Calculations on single Mo atom on suspended pristine single-layer 1H-MoS2, 4% biaxial tension applied with HSE06+rVV10 on r²SCAN+rVV10 geometries (remark: not checked against measurements; may not be converged; a trap on the path costs more to leave; assumes that the spin changes freely) yield a barrier to pass through the sheet from where it lands of 0.10 eV.
With rev-vdW-DF2 on r²SCAN+rVV10 geometries, we obtain for one Ta atom on a substrate-free 1H-MoSe2 single layer with an isolated Se vacancy in the upper atomic plane of Se (remark: not checked against measurements; the path crosses beside the opening; from below, a trap on the path costs more to leave; assumes that the spin changes freely; this method shows no barrier at that structure) a barrier to pass through the sheet from where it lands (from below) of -0.02 eV.
Calculations on Ga adatom on free-standing 1L 1H-WS2 with a V_W + 3V_S defect complex of adjacent sites, cut from the upper face with rev-vdW-DF2 on r²SCAN+rVV10 geometries (remark: not checked against measurements; a trap on the path costs more to leave; from below, a trap on the path costs more to leave; leaving the opening costs more) yield a barrier to pass through the sheet from where it lands (from above) of 0.51 eV and a barrier to pass through the sheet from where it lands (from below) of 0.48 eV.
With RPBE on r²SCAN+rVV10 geometries, we obtain for one Ru atom on free-standing monolayer 1H-WS2 with two neighbouring empty S columns (remark: not checked against measurements; assumes that the spin changes freely; leaving the opening costs more) a barrier to pass through the sheet from where it lands of 2.13 eV.
With RPBE on r²SCAN+rVV10 geometries, we obtain for an isolated Fe atom on unsupported graphene with a carbon divacancy (remark: not checked against measurements; may not be converged; leaving the opening costs more) a barrier to pass through the sheet from where it lands of 0.24 eV.
With HSE06+rVV10 on r²SCAN+rVV10 geometries, we obtain for one Nb atom on free-standing monolayer h-BN with a four-atom hole (one N and its three neighbours) whose 6 rim atoms are replaced by O (remark: not checked against measurements; the top is a crossing of two electronic states; assumes that the spin changes freely) a barrier to pass through the sheet from where it lands of 0.35 eV.
Calculations on Sn adatom on substrate-free graphene with a nanopore of four missing atoms (one C and its three nearest neighbours) with rev-vdW-DF2 on r²SCAN+rVV10 geometries (remark: not checked against measurements; a lower path may be missing; leaving the opening costs more) yield a barrier to pass through the sheet from where it lands of 1.87 eV.
Calculations on one Sb atom on free-standing monolayer h-BN with a four-atom hole (one B and its three neighbours) with HSE06+rVV10 on r²SCAN+rVV10 geometries (remark: not checked against measurements) yield a barrier to pass through the sheet from where it lands of 2.59 eV.
Calculations on one Li atom on a perfect, vacancy-free 1H-TaS2 ML sheet (freestanding) with RPBE on rev-vdW-DF2 geometries (remark: not checked against measurements) yield a barrier to pass through the sheet from where it lands of 4.41 eV.
With r²SCAN+rVV10, we obtain for Li adatom on a free-standing h-BN monolayer with a 21.8° 5-7 grain boundary with B-B bonds (remark: not checked against measurements) a barrier to pass through the sheet from where it lands (from above) of 2.60 eV and a barrier to pass through the sheet from where it lands (from below) of 2.33 eV.
With rev-vdW-DF2, we obtain for lone titanium atom on a free-standing one-layer 1H-TaS2 membrane with one vacant S column (two S atoms missing) (remark: not checked against measurements) a barrier to pass through the sheet from where it lands of 2.83 eV.
With RPBE on r²SCAN+rVV10 geometries, we obtain for lone ruthenium atom on a free-standing one-layer 1H-MoS2 membrane with one vacant S column (two S atoms missing) (remark: not checked against measurements) a barrier to pass through the sheet from where it lands of 2.87 eV.
Calculations on single Ag atom on suspended graphene with a one-ring pore (six C atoms removed) and O substituted at its 6 rim sites with RPBE on r²SCAN+rVV10 geometries (remark: not checked against measurements) yield a barrier to pass through the sheet from where it lands of 0.36 eV.
Calculations on single Ir atom on freestanding monolayer 1H-WSe2 with an O_Se substitutional defect in the upper face with rev-vdW-DF2 on r²SCAN+rVV10 geometries (remark: not checked against measurements; the saddle is unconfirmed; a trap on the path costs more to leave; from below, a trap on the path costs more to leave) yield a barrier to pass through the sheet from where it lands (from above) of 1.42 eV and a barrier to pass through the sheet from where it lands (from below) of 1.68 eV.
Calculations on single Ta atom on freestanding pristine monolayer 1T-HfSe2 with RPBE on r²SCAN+rVV10 geometries (remark: not checked against measurements) yield a barrier to pass through the sheet from where it lands of 1.30 eV.
Calculations on one Co atom on free-standing monolayer 1T-TiS2 with one S vacancy in the upper face with r²SCAN+rVV10 (remark: not checked against measurements) yield a barrier to pass through the sheet from where it lands (from above) of 1.19 eV, a barrier to pass through the sheet from where it lands (from below) of 1.60 eV and a barrier to pass through the sheet from its deepest site of 1.67 eV.
Calculations on one W atom on a substrate-free 1H-TaS2 single layer with an isolated S vacancy in the upper atomic plane of S with RPBE on rev-vdW-DF2 geometries (remark: not checked against measurements; from below, a trap on the path costs more to leave) yield a barrier to pass through the sheet from where it lands (from above) of 2.11 eV and a barrier to pass through the sheet from where it lands (from below) of 1.60 eV.
Calculations on single Li atom on S-deficient freestanding monolayer GaS, one S atom removed from the top surface with RPBE on r²SCAN+rVV10 geometries (remark: not checked against measurements) yield a barrier to pass through the sheet from where it lands (from above) of 1.38 eV and a barrier to pass through the sheet from where it lands (from below) of 1.58 eV.
Calculations on one Sn atom on free-standing monolayer 1T-ZrS2 with one S vacancy in the upper face with rev-vdW-DF2 on r²SCAN+rVV10 geometries (remark: not checked against measurements; assumes that the spin changes freely) yield a barrier to pass through the sheet from where it lands (from above) of 3.19 eV and a barrier to pass through the sheet from where it lands (from below) of 2.48 eV.
With HSE06+rVV10 on r²SCAN+rVV10 geometries, we obtain for one Nb atom on free-standing graphene with a six-atom hole (one ring) whose 6 rim atoms each carry one H (remark: not checked against measurements; the highest hop lies on one face, not in the crossing; assumes that the spin changes freely) a barrier to pass through the sheet from where it lands of 1.36 eV.
Calculations on 1T-SnS2 monolayer, free-standing, with adjacent upper-face and lower-face S vacancies at minimum separation and one Ag atom with HSE06+rVV10 on r²SCAN+rVV10 geometries (remark: not checked against measurements) yield a barrier to pass through the sheet from where it lands of 0.59 eV and a barrier to pass through the sheet from its deepest site of 0.63 eV.
With RPBE on r²SCAN+rVV10 geometries, we obtain for one Pd atom on free-standing monolayer 1T-PtSe2 with two Se vacancies, one in each face and as close as they can be (remark: not checked against measurements; leaving the opening costs more) a barrier to pass through the sheet from where it lands of 2.01 eV.
With r²SCAN+rVV10, we obtain for one Ru atom on free-standing monolayer h-BN with a single B vacancy, at 2% biaxial tension (remark: not checked against measurements; leaving the opening costs more) a barrier to pass through the sheet from where it lands of 1.58 eV.
Calculations on single Mo atom on freestanding 1H-WS2 monolayer with two adjacent S column vacancies (four S atoms missing) with HSE06+rVV10 on r²SCAN+rVV10 geometries (remark: not checked against measurements; leaving the opening costs more) yield a barrier to pass through the sheet from where it lands of 2.09 eV and a barrier to pass through the sheet from its deepest site of 2.10 eV.